Calculated properties

[PBEsol] clean Si(001)-2×1, band of the bend of SiH bonded to three Si (2 modes per cell) at the reacting site after the step H2O(g) → OH* + H* (at the two atoms of one dimer (bare Si and bare Si)), 2.4 nm² cell (remark: the product may have lower forms): intensity-weighted harmonic frequency ΣI_iω_i/ΣI_i = 584 cm-1
[r2SCAN] alpha-quartz SiO2 in P3221, trigonal, P–S defect pair (P_Si–S_O), charge -1, C1 symmetry, local vibrational mode: the highest of 2 found about its light atoms, mostly of atoms other than the defect's P, in a phonon gap (remark: its lab check passed, but had no case like this; further local modes may be missing): harmonic vibrational frequency = 970 cm-1